DFT results

methylated a-SiO2 representing SiOCH, with surface densities of 2.8 nm⁻² for Si-CH3 and 1.4 nm⁻² for OH, reaction AcOH → OAc* + H* (by O-H scission, opening one of the surface's Si-O bonds; AcOH = acetic acid), A = 1.45 nm² per cell | ωB97M-V//r²SCAN+rVV10 (remark: r2SCAN+rVV10 missed its lab check on barriers; a lower, reacted state exists; one patch of a glass that a learned potential made; the slab may have a lower form) | activation energy from the adsorbed state: 1.60 eV
hydrogenated amorphous silicon, with 10% H (modelled as H12Si108), reaction Si-Si + H2 → Si-H + H-Si of one molecule with one Si-Si bond, at one 2.37 Å bond picked for a low transition state, with the attacked Si bonded to 4 Si, and the leaving Si to 4 Si at angles of 84°, 121° and 131° to the bond | PBE0-D3(BJ) on r²SCAN+rVV10 geometries (remark: barely checked against measurements; a learned potential made the glass; other bonds change too; some cells of the glass have a lower form; probably about 0.2 eV too low, to judge by coupled cluster on molecules; the highest of 2 saddles; a higher saddle may lie on the way) | barrier height ΔE‡ relative to the infinitely separated molecule and glass: 1.08 eV
gaseous TaF5(OMe2), name: (dimethyl ether)pentafluorotantalum | r²SCAN-D4//ωB97X-D3(BJ) (remark: not checked against measurements) | vertical IE: 11.42 eV | adiabatic ionization energy (cation is a weakly bound complex of fragments): 10.20 eV | EA (adiabatic): 0.16 eV | first VDE of the corresponding monoanion: 1.02 eV
a-InZnO (In:Zn = 1:3), Zn atom (bonded to 4 O; 3.87 Å from the defect) at an O vacancy holding two H (charge +2; as one H on metal and a hydroxyl; the missing O was bonded to 3 In and 1 Zn; nearest metals Zn at 2.1 Å, In at 2.1 Å, In at 2.2 Å, In at 2.7 Å and Zn at 2.8 Å) | LAK on r²SCAN geometries (remark: such values missed their lab check; a learned potential made the glass) | ⁶⁷Zn quadrupole coupling constant (C_Q): -18.8 MHz
Al2O3(0001) (α phase, clean surface), ordered monolayer of the amine C10H6F17N (R-NH2 → RNH2*, R = 1H,1H,2H,2H-perfluorodecyl), grafting density 3.41 molecules/nm², 2 per simulation cell | rev-vdW-DF2 (remark: this kind of calculation missed its lab check; such tilts were far too large) | mean tilt angle θ of the tails relative to the surface normal: 38 °
In-Ga-Zn oxide (amorphous, 2:1:2 metal atomic ratio), O atom (bonded to 2 In and 2 Zn at 2.07 to 2.16 Å), melt-quench model no. 1, without defects | DFT (r2SCAN) (remark: such values missed their lab check; a learned potential made the glass) | ¹⁷O NMR quadrupolar coupling parameter C_Q: -1.65 MHz | electric-field-gradient (EFG) asymmetry η: 0.52
intermetallic LaNiSn2 (Cmcm, orthorhombic), structure optimized with r2SCAN, axes chosen so that b > c > a | r²SCAN + Boltzmann transport with a constant mean free path (remark: this method missed its lab check) | Hall carrier density at 295 K from the absolute value of the average Hall coefficient: 1.90 ×10²² cm⁻³ | carrier Hall mobility normalised to a mean free path of 1 nm at 295 K: 1.82 cm²/(V s)
(2×1) phase of H-covered Ge(001), reaction SiH2Cl2(g) + H* → SiH2Cl* + HCl(g) (exchange with a surface group; the two bonds swap partners) at a surface Ge atom, A = 2.56 nm² per surface cell | transition-state theory on r²SCAN+rVV10 (remark: not checked against measurements) | log10 of the number of barrier crossings per second per free site from the gas at 1 Torr, 300 °C: -10.2 | log10 of the number of barrier crossings per second per free site from the gas at 1 Torr, 400 °C: -8.3 | log10 of the number of barrier crossings per second per free site from the gas at 1 Torr, 500 °C: -6.9 | log10 of the surface reaction rate constant in s⁻¹, starting from the adsorbed state, at 300 °C: -1.3 | log10 of the surface reaction rate constant in s⁻¹, starting from the adsorbed state, at 400 °C: 0.8 | log10 of the surface reaction rate constant in s⁻¹, starting from the adsorbed state, at 500 °C: 2.4